Simulation summary

Within ωB97M-V/C-PCM//B3LYP-D4, the scission of the germanium–oxygen bond in Ge(OH)F2-OSiH3 (a molecular model for the oxide of SiGe) by HCl in water (3 more waters included explicitly, 1 mol dm⁻³ etchant with its components already associated, proceeds associatively, not by the lowest path found) (remark: this method missed its lab check) is found to have a Gibbs free energy of activation ΔG‡ at 25 °C for the greatest climb from the reactants or any previously reached minimum of 48.8 kJ mol⁻¹.
the aqueous H2O2 + HF oxidation of the Si–H bond of Si(OH)–H on the edge of a Si₁₀ cage (H-capped cluster model of Si(100)) (stepwise oxidation mechanism, with 3 additional explicit waters, etchant as a preformed complex at 1 M) was studied in LC-ωPBE-D3(BJ)/SMD//B3LYP-D4 (remark: this method missed its lab check), where its Gibbs free energy of activation ΔG‡ at 25 °C for the greatest climb from the reactants or any previously reached minimum equals 115.4 kJ mol⁻¹ and its log10(k_Eyring/s⁻¹) per bond at 25 °C with 1 mol/L pre-associated etchant equals -7.4.
Within ωB97M-V/SMD//B3LYP-D4, breaking of the In–O bond in the In2O3 model compound In(OH)2(H2O)-OIn(OH)2(H2O) by ethanoic acid under aqueous conditions (3 additional explicit water molecules, 1 M etchant, pathway in which the metal first binds the incoming group) (remark: this method missed its lab check; the metal has fewer neighbors than in many solids, so may react far more easily than its film; the metal may hold too few waters; ωB97M-V's barriers on metals are below measured ones; forms with a further bridge, which can be much lower, were left out) is found to have a Gibbs free energy of activation ΔG‡ at 25 °C for the greatest climb from the reactants or any previously reached minimum of 37.8 kJ mol⁻¹ and a log₁₀(k_TST/s⁻¹) per bond (25 °C, [etchant] = 1 M) of 6.2.
the aqueous Si(OH)3-Ge(SiH3)3 + F⁻ reaction (Si–Ge cleavage, SiGe cluster model) (plus 3 explicit H2O, etchant conc. 1 M, proceeding associatively) was studied in ωB97M-V/SMD//B3LYP-D4 (remark: this method missed its lab check; ωB97M-V's barriers for Ge and SiGe are far above those from measured etch rates), where its Gibbs free energy of activation ΔG‡ at 25 °C for the greatest climb from the reactants or any previously reached minimum equals 37.2 kJ mol⁻¹, its log₁₀(k_TST/s⁻¹) per bond (25 °C, [etchant] = 1 M) equals 6.3 and its log10 k_Eyring (second order, per bond, k in L mol⁻¹ s⁻¹, dilute limit, 25 °C) equals 6.3.
Within DLPNO-CCSD(T)/CBS//B3LYP-D4 plus ωB97M-V/SMD solvation, the aqueous cleavage of the Si-P bond of SiF3-PH2 (a cluster model of phosphorus-doped silicon) by water (3 further explicit waters, in pure water, associative path) (remark: this method missed its lab check) is found to have a Gibbs free energy of activation ΔG‡ at 25 °C for the greatest climb from the reactants or any previously reached minimum of 57.4 kJ mol⁻¹ and a log10 k (Eyring, per bond, k in s⁻¹, 25 °C, pure water) of 2.7.
Within r²SCAN-D4/SMD//B3LYP-D4, the InCl2(H2O)-SbH2 + H2O2 reaction in water (In–Sb bond oxidation, cluster model of InSb) (3 further explicit waters, etchant at 1 mol/L, a second alternative to the lowest path found, multistep oxidation) (remark: this method missed its lab check; rough, as a constrained structure stands in for a saddle; a closed shell was kept, though an open one is lower; the metal has fewer neighbors than in many solids, so may react far more easily than its film; the metal may hold too few waters; ωB97M-V's barriers on metals are below measured ones) is found to have a Gibbs free energy of activation ΔG‡ at 25 °C for the greatest climb from the reactants or any previously reached minimum of 53.1 kJ mol⁻¹.
the reaction in which aqueous acid, as H3O⁺, hydrolyzes the Zr–N bond of a Zr(OH)3-NH2 cluster mimicking an oxidized zirconium nitride surface (3 additional explicit water molecules, 1 M etchant, hydrolysis) was studied in ωB97M-V/C-PCM//B3LYP-D4 (remark: this method missed its lab check; the metal has fewer neighbors than in many solids, so may react far more easily than its film; the metal may hold too few waters; ωB97M-V's barriers on metals are below measured ones), where its Gibbs free energy of activation ΔG‡ at 25 °C for the greatest climb from the reactants or any previously reached minimum equals 53.0 kJ mol⁻¹ and its log₁₀(k_TST/s⁻¹) per bond (25 °C, [etchant] = 1 M) equals 3.5.
Within LC-ωPBE-D3(BJ)/SMD//B3LYP-D4, the aqueous oxidation of the Ge-Si bond of GeH(SiH3)(OH)-SiH3 (a cluster model of SiGe) by H2O2 with HF (3 further explicit waters, etchant at 1 mol/L, its parts already together, an alternative to the lowest path found, multistep oxidation) (remark: this method missed its lab check; ωB97M-V's barriers for Ge and SiGe are far above those from measured etch rates) is found to have a Gibbs free energy of activation ΔG‡ at 25 °C for the greatest climb from the reactants or any previously reached minimum of 102.7 kJ mol⁻¹.
Within LC-ωPBE-D3(BJ)/SMD//B3LYP-D4, OH⁻ attack on a Ge(SiH3)(OH)2-SiH3 cluster representing SiGe with Ge–Si bond rupture in aqueous medium (2 additional explicit waters, etchant concentration 1 mol/L, associative mechanism, alternative to the lowest-energy path located) (remark: this method missed its lab check; ωB97M-V's barriers for Ge and SiGe are far above those from measured etch rates) is found to have a Gibbs free energy of activation ΔG‡ at 25 °C for the greatest climb from the reactants or any previously reached minimum of 76.6 kJ mol⁻¹.
the reaction of HF with Zr(OH)3–OZr(OH)3 (model compound for ZrO2) that cleaves the Zr–O linkage in aqueous solution (6 further explicit waters, etchant at 1 mol/L, a second alternative to the lowest path found, a path on which the metal first binds the new group) was studied in r²SCAN-D4/SMD//B3LYP-D4 (remark: this method missed its lab check; the metal has fewer neighbors than in many solids, so may react far more easily than its film; the metal may hold too few waters; ωB97M-V's barriers on metals are below measured ones; forms with a further bridge, which can be much lower, were left out), where its Gibbs free energy of activation ΔG‡ at 25 °C for the greatest climb from the reactants or any previously reached minimum equals 48.0 kJ mol⁻¹.
Within r²SCAN-D4/SMD//B3LYP-D4, the aqueous oxidation of the Si-Ge bond of SiH3-GeH3 (a cluster model of SiGe) by H2O2 with NH3 (3 further explicit waters, etchant at 1 mol/L, its parts already together, an alternative to the lowest path found, multistep oxidation) (remark: this method missed its lab check; the vibrations don't confirm a saddle; ωB97M-V's barriers for Ge and SiGe are far above those from measured etch rates) is found to have a Gibbs free energy of activation ΔG‡ at 25 °C for the greatest climb from the reactants or any previously reached minimum of 67.5 kJ mol⁻¹.
the aqueous oxidation of the Si-Si bond of SiF3-SiH(SiH3)2 (a cluster model of silicon) by peracetic acid (3 further explicit waters, etchant at 1 mol/L, multistep oxidation) was studied in ωB97M-V/C-PCM//B3LYP-D4 (remark: this method missed its lab check), where its Gibbs free energy of activation ΔG‡ at 25 °C for the greatest climb from the reactants or any previously reached minimum equals 62.6 kJ mol⁻¹ and its log₁₀(k_TST/s⁻¹) per bond (25 °C, [etchant] = 1 M) equals 1.8.
Within LC-ωPBE-D3(BJ)/SMD//B3LYP-D4, the SiH(OH)-Si + H2SO5 reaction (aqueous Si-Si oxidation, Si(100) modeled as an edge of the H-terminated Si10 cage) (stepwise oxidation mechanism, with 3 additional explicit waters, etchant as a preformed complex at 1 M) (remark: this method missed its lab check) is found to have a Gibbs free energy of activation ΔG‡ at 25 °C for the greatest climb from the reactants or any previously reached minimum of 116.2 kJ mol⁻¹ and a log10(k_Eyring/s⁻¹) per bond at 25 °C with 1 mol/L pre-associated etchant of -7.6.
Si cluster model SiH(SiH3)F-H undergoing Si-H oxidation by aqueous HO2⁻ (extra explicit H2O: 3, etchant: 1 mol/L, reaction type: multistep oxidation) was studied in ωB97M-V/C-PCM//B3LYP-D4 (remark: this method missed its lab check; probably too high, as this functional overestimates saddles with a long O-O bond), where its Gibbs free energy of activation ΔG‡ at 25 °C for the greatest climb from the reactants or any previously reached minimum equals 78.1 kJ mol⁻¹ and its log₁₀(k_TST/s⁻¹) per bond (25 °C, [etchant] = 1 M) equals -0.9.
cleavage of the Ge-Ge linkage in the Ge cluster model Ge(GeH3)3-GeH3 by aqueous HF together with H3O⁺ (3 additional explicit water molecules, 1 M preassociated etchant, direct pathway without an adduct, not the lowest pathway found) was studied in LC-ωPBE-D3(BJ)/SMD//B3LYP-D4 (remark: this method missed its lab check; ωB97M-V's barriers for Ge and SiGe are far above those from measured etch rates), where its Gibbs free energy of activation ΔG‡ at 25 °C for the greatest climb from the reactants or any previously reached minimum equals 185.8 kJ mol⁻¹.
the aqueous cleavage of the Si-O bond of SiF-O at a corner of the prism Si6O9, on the edge between its two triangles, whose other corners bear H (a cluster model of SiO2) by HF with H3O⁺ (3 more waters included explicitly, 1 mol dm⁻³ etchant with its components already associated, proceeds associatively, not by the lowest path found) was studied in LC-ωPBE-D3(BJ)/SMD//B3LYP-D4 (remark: this method missed its lab check), where its Gibbs free energy of activation ΔG‡ at 25 °C for the greatest climb from the reactants or any previously reached minimum equals 67.4 kJ mol⁻¹.